* GdZnIn (space group P63/mmc): r2SCAN meta-GGA theoretical density 8.15 g cm⁻³, signed distance to the hull of all other phases (positive above) 30 meV atom⁻¹, cohesive energy of the solid 3.16 eV per atom, electronic DOS g(E<sub>F</sub>) 0.43 per eV per atom
* NaBiO2 (space group C2/c): r2SCAN meta-GGA theoretical density 7.07 g cm⁻³, signed distance to the hull of all other phases (positive above) -19 meV atom⁻¹, cohesive energy of the solid 3.74 eV per atom
* Zn<sub>15</sub>AuO<sub>12</sub>S<sub>4</sub> (space group Cm): r2SCAN meta-GGA theoretical density 5.68 g cm⁻³, signed distance to the hull of all other phases (positive above) 144 meV atom⁻¹, cohesive energy of the solid 3.49 eV per atom
* K2MnV2O7 (space group P-421m): r2SCAN+U theoretical density 2.81 g cm⁻³, signed distance to the hull of all other phases (positive above) -13 meV atom⁻¹
* Nd<sub>2</sub>ScSi<sub>2</sub> (space group P4/mbm): r2SCAN meta-GGA theoretical density 5.35 g cm⁻³, signed distance to the hull of all other phases (positive above) -10 meV atom⁻¹, electronic DOS g(E<sub>F</sub>) 0.59 per eV per atom
* Sc<sub>3</sub>Zr<sub>2</sub>Sb<sub>3</sub> (space group P6<sub>3</sub>/mcm): r2SCAN+rVV10 theoretical density 6.26 g cm⁻³, signed distance to the hull of all other phases (positive above) -5 meV atom⁻¹, cohesive energy of the solid 5.07 eV per atom, electronic DOS g(E<sub>F</sub>) 0.47 per eV per atom
* Cu<sub>8</sub>Al<sub>7</sub>NbO<sub>16</sub> (space group R-3m): B3LYP theoretical density 5.07 g cm⁻³, signed distance to the hull of all other phases (positive above) 131 meV atom⁻¹
* KCu<sub>7</sub>S<sub>4</sub> (space group P1): r2SCAN meta-GGA theoretical density 5.21 g cm⁻³, signed distance to the hull of all other phases (positive above) 27 meV atom⁻¹, cohesive energy of the solid 3.71 eV per atom
* EuGe2-type SrGe<sub>2</sub>: r2SCAN+rVV10 theoretical density 5.16 g cm⁻³, signed distance to the hull of all other phases (positive above) -51 meV atom⁻¹, cohesive energy of the solid 3.95 eV per atom, electronic DOS g(E<sub>F</sub>) 0.10 per eV per atom
* PbGe<sub>2</sub>I<sub>6</sub> (space group R-3m): r2SCAN+rVV10 theoretical density 5.47 g cm⁻³, signed distance to the hull of all other phases (positive above) 12 meV atom⁻¹, cohesive energy of the solid 2.65 eV per atom
* Mg<sub>5</sub>Ag<sub>4</sub> (space group P6<sub>3</sub>/mcm): r2SCAN meta-GGA theoretical density 5.45 g cm⁻³, signed distance to the hull of all other phases (positive above) 37 meV atom⁻¹, cohesive energy of the solid 2.38 eV per atom, electronic DOS g(E<sub>F</sub>) 0.23 per eV per atom
* SnO (space group Fm-3m), ISPIN = 1: r2SCAN meta-GGA theoretical density 6.84 g cm⁻³, cohesive energy of the solid 3.79 eV per atom, electronic DOS g(E<sub>F</sub>) 0.023 per eV per atom [measured: SnO (P4/nmm): cohesive energy 833 kJ/mol, or 4.32 eV per atom (heats of formation); SnO (tetragonal, PbO (red) type, P4/nmm): density 6.4 g/cm³ (X-ray)]
* Bi<sub>7</sub>NbSi<sub>8</sub>O<sub>28</sub> (space group P1): r2SCAN meta-GGA theoretical density 6.31 g cm⁻³, signed distance to the hull of all other phases (positive above) 99 meV atom⁻¹, cohesive energy of the solid 5.46 eV per atom
* HfAsSe (space group Immm): r2SCAN+rVV10 theoretical density 9.23 g cm⁻³, signed distance to the hull of all other phases (positive above) -9 meV atom⁻¹, cohesive energy of the solid 5.37 eV per atom, electronic DOS g(E<sub>F</sub>) 0.13 per eV per atom
* Sc<sub>6</sub>GaS<sub>4</sub> (space group Cmcm): r2SCAN+rVV10 theoretical density 3.78 g cm⁻³, signed distance to the hull of all other phases (positive above) -6 meV atom⁻¹, cohesive energy of the solid 5.43 eV per atom, electronic DOS g(E<sub>F</sub>) 0.52 per eV per atom
* Ruddlesden-Popper SrHo<sub>2</sub>Al<sub>2</sub>O<sub>7</sub>: r2SCAN meta-GGA theoretical density 7.36 g cm⁻³, signed distance to the hull of all other phases (positive above) 4 meV atom⁻¹
* NiGaSn (space group F-43m): r2SCAN meta-GGA theoretical density 7.94 g cm⁻³, signed distance to the hull of all other phases (positive above) 44 meV atom⁻¹, cohesive energy of the solid 3.80 eV per atom, electronic DOS g(E<sub>F</sub>) 0.32 per eV per atom
* MgXe<sub>7</sub>I<sub>8</sub>F<sub>56</sub> (space group C2/m): r2SCAN+rVV10 theoretical density 4.33 g cm⁻³, signed distance to the hull of all other phases (positive above) 40 meV atom⁻¹, cohesive energy of the solid 2.36 eV per atom
* Ba2YAg5S6 (space group C2/m): r2SCAN+rVV10 theoretical density 5.69 g cm⁻³, signed distance to the hull of all other phases (positive above) -12 meV atom⁻¹, cohesive energy of the solid 4.33 eV per atom
* Ba<sub>3</sub>Sr<sub>3</sub>Sb<sub>2</sub>N<sub>2</sub> (space group R-3m): r2SCAN meta-GGA theoretical density 5.11 g cm⁻³, signed distance to the hull of all other phases (positive above) 46 meV atom⁻¹, cohesive energy of the solid 3.67 eV per atom
* ScTiN<sub>2</sub> (space group C2/m), ISPIN = 1: r2SCAN meta-GGA theoretical density 4.87 g cm⁻³, cohesive energy of the solid 6.62 eV per atom, electronic DOS g(E<sub>F</sub>) 0.269 per eV per atom
* Ni<sub>3</sub>Cu<sub>2</sub>Al (space group P4mm): r2SCAN meta-GGA theoretical density 8.21 g cm⁻³, signed distance to the hull of all other phases (positive above) 32 meV atom⁻¹, cohesive energy of the solid 4.47 eV per atom, electronic DOS g(E<sub>F</sub>) 0.42 per eV per atom
* La<sub>15</sub>LuSi<sub>24</sub>O<sub>72</sub> (space group P1): r2SCAN meta-GGA theoretical density 4.21 g cm⁻³, signed distance to the hull of all other phases (positive above) 44 meV atom⁻¹, cohesive energy of the solid 6.74 eV per atom
* La<sub>3</sub>Ni (space group Pnma): r2SCAN+rVV10 theoretical density 6.71 g cm⁻³, signed distance to the hull of all other phases (positive above) 2 meV atom⁻¹, cohesive energy of the solid 4.56 eV per atom, electronic DOS g(E<sub>F</sub>) 0.92 per eV per atom